Calculated properties

Cu2GeSeS2 [Cc, #9] by DFT (r2SCAN) -> D_calc 4.91 g/cm³, energy relative to the most stable decomposition products 2 meV/atom, cohesive energy 3.73 eV atom⁻¹
AgTa2Te4 [C2/m, #12] by DFT (r2SCAN) -> D_calc 9.06 g/cm³, energy relative to the most stable decomposition products 45 meV/atom, cohesive energy 4.28 eV atom⁻¹, density of states at the Fermi level 0.43 per eV per atom
Ca6Pt5 [Immm, #71], V_Ca^{×} center by DFT (r2SCAN) -> net moment change per monovacancy (ΔM_vac) 0.00 μ_B
Zn3N2 [Ia-3], interstitial H by DFT (r2SCAN) (remark: may include the filling of a band) -> E_bind (single H interstitial) -0.63 eV